Calculated properties

With LAK with a full core hole on r2SCAN geometries, we obtain for an O atom (of a hydroxyl; neighbours Zn at 2.02 Å (which has 4 O), In at 2.13 Å (5 O), In at 2.52 Å (6 O); H at 1.014 Å; 1.01 Å from the defect) at interstitial H (charge +1; as a hydroxyl; nearest metals Zn at 2.5 Å, In at 2.5 Å, Ga at 2.6 Å, Zn at 2.7 Å and Zn at 3.0 Å) in amorphous In-Ga-Zn-O (In:Ga:Zn = 5:1:6) (remark: such values missed their lab check; a learned potential made the glass; includes a lasting rearrangement of the glass) an O K-edge XAS onset shift vs. the same atom in the defect-free structure of 2.04 eV and a centre-of-gravity shift of the O K-edge absorption spectrum with respect to the same atom in the defect-free cell of 1.15 eV. With LAK with a full core hole on r2SCAN geometries, we obtain for an O atom (of a hydroxyl; neighbours In at 2.27 Å (which has 6 O), In at 2.28 Å (6 O), In at 2.62 Å (6 O); H at 0.972 Å; 0.97 Å from the defect) at interstitial H (charge +1; as a hydroxyl; nearest metals In at 2.6 Å, In at 2.6 Å, In at 3.0 Å, Ga at 3.2 Å and In at 3.8 Å) in amorphous In-Ga-Zn oxide (In:Ga:Zn = 3:1:1) (remark: such values missed their lab check; a learned potential made the glass) an O K-edge XAS onset shift vs. the same atom in the defect-free structure of 1.72 eV and a centre-of-gravity shift of the O K-edge absorption spectrum with respect to the same atom in the defect-free cell of 0.71 eV. Calculations on an O atom (neighbours Zn at 1.89 Å (which has 4 O), Zn at 2.03 Å (4 O), Zn at 2.04 Å (3 O), In at 2.45 Å (6 O); 2.59 Å from the defect) at an O vacancy (charge 0; the missing O was bonded to 1 In and 3 Zn; nearest metals Zn at 1.6 Å, Zn at 1.8 Å, In at 1.9 Å, Zn at 2.5 Å and Ga at 3.3 Å) in amorphous-phase InGaZnO4 with r2SCAN with half a core hole (remark: such values missed their lab check; a learned potential made the glass) yield an O K-edge XAS onset shift vs. the same atom in the defect-free structure of -0.30 eV and a centre-of-gravity shift of the O K-edge absorption spectrum with respect to the same atom in the defect-free cell of -0.23 eV. Calculations on an O atom (neighbours Zn at 1.87 Å (which has 4 O), Zn at 2.07 Å (4 O), In at 2.10 Å (5 O), Zn at 2.44 Å (5 O); 3.99 Å from the defect) at an O vacancy (charge 0; the missing O was bonded to 1 Ga and 2 Zn; nearest metals Ga at 1.5 Å, Zn at 1.7 Å, Zn at 1.7 Å, Zn at 3.4 Å and Zn at 3.4 Å) in amorphous In-Ga-Zn oxide (In:Ga:Zn = 1:1:4) with r2SCAN with half a core hole (remark: such values missed their lab check; a learned potential made the glass) yield an O K-edge XAS onset shift vs. the same atom in the defect-free structure of -0.10 eV and a centre-of-gravity shift of the O K-edge absorption spectrum with respect to the same atom in the defect-free cell of -0.40 eV. Calculations on the O atom (of those within 4 Å) whose 1s level changes most at an O vacancy (charge 0) in amorphous In-Ga-Zn oxide (In:Ga:Zn = 10:1:1) with LAK with a full core hole on r2SCAN geometries (remark: such values missed their lab check; a learned potential made the glass; most sites may ionize in a larger cell; some sites include a lasting rearrangement of the glass) yield an E_onset(defect) − E_onset(defect-free) for the O K edge of the same atom, averaged over 14 sites of -0.43 eV, an O K-edge absorption onset shift relative to the same atom without the defect, minimum over 14 sites of -0.75 eV, a ΔE_onset (O K-edge XAS, same atom with defect minus without, max over 14 sites) of 0.25 eV, a 1σ(ΔE_onset) for O K-edge absorption over 14 sites of 0.25 eV, an O K-edge XANES onset energy shift with respect to the same atom in the defect-free host, averaged over the 3 sites where the absorber is bonded to 2 In and 1 Ga of -0.55 eV and a shift of the onset of the O K-edge absorption (relative to the same atom without the defect, mean over the 5 sites where it's bonded to 4 In) of -0.38 eV. Calculations on an O atom (neighbours In at 2.06 Å (which has 5 O), In at 2.14 Å (5 O), In at 2.19 Å (6 O); 3.16 Å from the defect) at an O vacancy (charge 0; the missing O was bonded to 3 In and 1 Zn; nearest metals In at 2.0 Å, In at 2.4 Å, Zn at 2.6 Å, In at 2.8 Å and Zn at 3.4 Å) in amorphous indium zinc oxide with an atomic In:Zn ratio of 1:1 with LAK with a full core hole on r2SCAN geometries (remark: such values missed their lab check; a learned potential made the glass) yield an O K-edge XAS onset shift vs. the same atom in the defect-free structure of -0.74 eV and a centre-of-gravity shift of the O K-edge absorption spectrum with respect to the same atom in the defect-free cell of 0.30 eV. With LAK with a full core hole on r2SCAN geometries, we obtain for an O atom (of a hydroxyl; neighbours Zn at 1.99 Å (which has 4 O), Zn at 2.03 Å (4 O), Zn at 2.09 Å (4 O); H at 0.967 Å; 0.97 Å from the defect) at interstitial H (charge +1; as a hydroxyl; nearest metals Zn at 2.5 Å, Zn at 2.5 Å, Zn at 2.5 Å, Ga at 3.2 Å and Ga at 3.2 Å) in amorphous In-Ga-Zn-O (In:Ga:Zn = 1:2:1) (remark: such values missed their lab check; a learned potential made the glass) an O K-edge XAS onset shift vs. the same atom in the defect-free structure of 0.96 eV and a centre-of-gravity shift of the O K-edge absorption spectrum with respect to the same atom in the defect-free cell of 0.56 eV. Calculations on an O atom (of a hydroxyl; neighbours In at 2.13 Å (which has 6 O), In at 2.16 Å (5 O), Ga at 2.28 Å (6 O); H at 0.985 Å; 0.99 Å from the defect) at interstitial H (charge +1; as a hydroxyl; nearest metals In at 2.6 Å, Ga at 2.8 Å, In at 2.8 Å, Ga at 3.0 Å and Ga at 3.0 Å) in amorphous indium gallium oxide with an atomic In:Ga ratio of 1:1 with r2SCAN with a full core hole (remark: such values missed their lab check; a learned potential made the glass) yield an O K-edge XAS onset shift vs. the same atom in the defect-free structure of 1.94 eV and a centre-of-gravity shift of the O K-edge absorption spectrum with respect to the same atom in the defect-free cell of 0.75 eV. Calculations on an O atom (neighbours In at 2.06 Å (which has 4 O), In at 2.07 Å (5 O), In at 2.17 Å (5 O); 2.08 Å from the defect) at an O vacancy (charge +2; the missing O was bonded to 2 In and 1 Ga; nearest metals In at 2.3 Å, In at 2.4 Å, Ga at 2.6 Å, Zn at 3.4 Å and Ga at 3.5 Å) in amorphous In-Ga-Zn-O (In:Ga:Zn = 3:1:2) with r2SCAN with a full core hole (remark: such values missed their lab check; a learned potential made the glass) yield an O K-edge XAS onset shift vs. the same atom in the defect-free structure of -0.76 eV and a centre-of-gravity shift of the O K-edge absorption spectrum with respect to the same atom in the defect-free cell of 0.12 eV. With r2SCAN with a full core hole, we obtain for an O atom (of a hydroxyl; neighbours Zn at 2.08 Å (which has 4 O), In at 2.17 Å (5 O), In at 2.31 Å (5 O); H at 1.009 Å; 1.01 Å from the defect) at interstitial H (charge +1; as a hydroxyl; nearest metals Zn at 2.4 Å, In at 2.5 Å, In at 2.6 Å, In at 2.7 Å and In at 2.7 Å) in amorphous In-Ga-Zn oxide (In:Ga:Zn = 4:1:1) (remark: such values missed their lab check; a learned potential made the glass) an O K-edge XAS onset shift vs. the same atom in the defect-free structure of 1.29 eV and a centre-of-gravity shift of the O K-edge absorption spectrum with respect to the same atom in the defect-free cell of 1.29 eV. Calculations on an O atom (of a hydroxyl; neighbours Ga at 1.91 Å (which has 5 O), Ga at 1.95 Å (5 O); H at 0.978 Å; 0.98 Å from the defect) at interstitial H (charge +1; as a hydroxyl; nearest metals Ga at 2.4 Å, In at 2.5 Å, Ga at 2.5 Å, In at 2.6 Å and In at 3.3 Å) in amorphous indium gallium oxide with an atomic In:Ga ratio of 3:1 with r2SCAN with a full core hole (remark: such values missed their lab check; a learned potential made the glass) yield an O K-edge XAS onset shift vs. the same atom in the defect-free structure of 2.07 eV and a centre-of-gravity shift of the O K-edge absorption spectrum with respect to the same atom in the defect-free cell of 1.12 eV. Calculations on an O atom (neighbours Ga at 1.90 Å (which has 4 O), Ga at 1.99 Å (4 O), In at 2.19 Å (5 O), In at 2.54 Å (5 O); 2.11 Å from the defect) at an O vacancy (charge +2; the missing O was bonded to 3 In; nearest metals In at 2.3 Å, In at 2.4 Å, In at 2.7 Å, Ga at 3.0 Å and Zn at 3.1 Å) in amorphous In-Ga-Zn-O (In:Ga:Zn = 4:2:3) with r2SCAN with half a core hole (remark: such values missed their lab check; a learned potential made the glass; includes a lasting rearrangement of the glass) yield an O K-edge XAS onset shift vs. the same atom in the defect-free structure of -0.92 eV and a centre-of-gravity shift of the O K-edge absorption spectrum with respect to the same atom in the defect-free cell of -0.26 eV. With LAK with a full core hole on r2SCAN geometries, we obtain for the O atom (of those within 4 Å) whose 1s level changes most at an O vacancy (charge +2) in amorphous In-Ga-Zn-O (In:Ga:Zn = 5:1:3) (remark: such values missed their lab check; a learned potential made the glass; some sites aren't minima in HSE06; some sites include a lasting rearrangement of the glass) an E_onset(defect) − E_onset(defect-free) for the O K edge of the same atom, averaged over 16 sites of -0.35 eV, an O K-edge absorption onset shift relative to the same atom without the defect, minimum over 16 sites of -0.97 eV, a ΔE_onset (O K-edge XAS, same atom with defect minus without, max over 16 sites) of 0.13 eV, a 1σ(ΔE_onset) for O K-edge absorption over 16 sites of 0.32 eV, an O K-edge XANES onset energy shift with respect to the same atom in the defect-free host, averaged over the 3 sites where the absorber is bonded to 2 In and 2 Zn of -0.75 eV and an O K-edge XANES onset energy shift with respect to the same atom in the defect-free host, averaged over the 4 sites where the absorber is bonded to 3 In and 1 Zn of -0.10 eV. Calculations on an O atom (neighbours Ga at 1.85 Å (which has 4 O), Ga at 1.85 Å (4 O), Zn at 2.02 Å (3 O); 3.46 Å from the defect) at an O vacancy (charge 0; the missing O was bonded to 1 Ga and 2 Zn; nearest metals Ga at 1.5 Å, Zn at 1.6 Å, Zn at 2.6 Å, Ga at 2.9 Å and Zn at 3.7 Å) in amorphous In-Ga-Zn-O (In:Ga:Zn = 1:3:6) with r2SCAN with half a core hole (remark: such values missed their lab check; a learned potential made the glass; includes a lasting rearrangement of the glass) yield an O K-edge XAS onset shift vs. the same atom in the defect-free structure of -0.75 eV and a centre-of-gravity shift of the O K-edge absorption spectrum with respect to the same atom in the defect-free cell of 0.12 eV. With r2SCAN with half a core hole, we obtain for an O atom (neighbours Ga at 1.82 Å (which has 4 O), Zn at 1.94 Å (4 O), Zn at 1.98 Å (4 O); 2.89 Å from the defect) at an O vacancy (charge +2; the missing O was bonded to 3 Ga; nearest metals Ga at 2.3 Å, Ga at 2.6 Å, Ga at 2.8 Å, Ga at 2.8 Å and Zn at 2.9 Å) in amorphous In-Ga-Zn oxide (In:Ga:Zn = 1:3:2) (remark: such values missed their lab check; a learned potential made the glass) an O K-edge XAS onset shift vs. the same atom in the defect-free structure of -0.06 eV and a centre-of-gravity shift of the O K-edge absorption spectrum with respect to the same atom in the defect-free cell of -0.15 eV. With r2SCAN with half a core hole, we obtain for an O atom (neighbours In at 2.13 Å (which has 5 O), In at 2.15 Å (6 O), In at 2.51 Å (6 O), In at 2.54 Å (6 O); 1.97 Å from the defect) at an O vacancy (charge +2; the missing O was bonded to 4 In; nearest metals In at 2.0 Å, In at 2.4 Å, In at 2.5 Å, In at 2.7 Å and In at 3.2 Å) in amorphous In2O3 (remark: such values missed their lab check; a learned potential made the glass; includes a lasting rearrangement of the glass) an O K-edge XAS onset shift vs. the same atom in the defect-free structure of -0.05 eV and a centre-of-gravity shift of the O K-edge absorption spectrum with respect to the same atom in the defect-free cell of -0.71 eV.